According to r²SCAN+D3(BJ)-ATM, Cl substituting for S (site 2 of 2) in Cd2Zn2S3Se (Fmm2) (1 in 12) (remark: doubtful: it includes the strain energy of another functional's geometry) has an energy of substitution of 1.2 eV.
According to r²SCAN+rVV10, Si substituting for Cu in B2 PdCu (Pm-3m) (1 in 16) has an energy of substitution of -2.5 eV.
At the LDA level, a F dopant on an O site in monoclinic GeCu<sub>2</sub>O<sub>4</sub> (C2/c) (1 of 16 replaced) (remark: doubtful: it includes the strain energy of another functional's geometry) shows an energy of substitution of -0.7 eV.
According to HSE06, a Ge dopant on an Al site (6-fold site) in rhombohedral Ti<sub>6</sub>Al<sub>7</sub> (R-3m) (1 of 28 replaced) (remark: doubtful: it includes the strain energy of another functional's geometry) has an energy of substitution of 0.3 eV.
According to BEEF-vdW, a Pb dopant on an Al site (12-fold site) in tetragonal HfFe<sub>4</sub>Al<sub>8</sub> (I4/mmm) (1 of 32 replaced) (remark: doubtful: it includes the strain energy of another functional's geometry) has an energy of substitution of 3.0 eV.
At the optB88-vdW level, a La dopant on a K site in cubic K<sub>2</sub>HfTaO<sub>6</sub> (Fm-3m) (1 of 8 replaced) (remark: doubtful: it includes the strain energy of another functional's geometry) shows an energy of substitution of -7.5 eV.
At the PET-OMAD-S (machine-learned potential) level, a Cd dopant on an Al site (next to 8 Al, 2 Nb, 1 Ta and 1 W) in orthorhombic TaNbWAl<sub>9</sub> (Fmm2) (1 of 27 replaced) shows an energy of substitution of 1.0 eV.
At the MACE-MPA-0 (machine-learned potential) level, an In dopant on an Al site in rhombohedral VMoMnFeAl (R3m) (1 of 7 replaced) shows an energy of substitution of 1.7 eV.
According to r2SCAN, a Cd dopant on an In site in tetragonal RhPdIn<sub>2</sub> (P4/mmm) (1 of 16 replaced) has an energy of substitution of 0.1 eV.
At the rVV10 level, a N dopant on a S site (site 4 of 6) in trigonal ZrSn<sub>4</sub>S<sub>6</sub>Se<sub>4</sub> (P3m1) (1 of 18 replaced) shows an energy of substitution of 3.0 eV.
At the HSE06 level, a Ta dopant on a Ti site in tetragonal Ti<sub>4</sub>CrGa<sub>3</sub> (I4/mmm) (1 of 16 replaced) shows an energy of substitution of 0.9 eV.
According to r²SCAN+rVV10, Pb substituting for In in Mg2AgInTe4 (I-42m) (1 in 5) has an energy of substitution of 1.2 eV.
According to TM, an Al dopant on a Sn site in tetragonal MgAg<sub>2</sub>Sn (P4/mmm) (1 of 8 replaced) (remark: doubtful: it includes the strain energy of another functional's geometry) has an energy of substitution of 0.4 eV.
At the r²SCAN+rVV10 level, an In dopant on a Sn site in trigonal Hf<sub>2</sub>SnS<sub>3</sub>Se<sub>3</sub> (P3m1) (1 of 4 replaced) shows an energy of substitution of 0.5 eV.
At the HSE06 level, B substituting for Al (site 2 of 3) in InAl5N4As2 (R3) (1 in 10) shows an energy of substitution of 3.0 eV.
According to HSE06, Cu substituting for Pd (next to 4 In, 6 Pd and 4 Zn) in Pd3ZnIn2 (P4/mmm) (1 in 12) (remark: doubtful: it includes the strain energy of another functional's geometry) has an energy of substitution of 1.2 eV.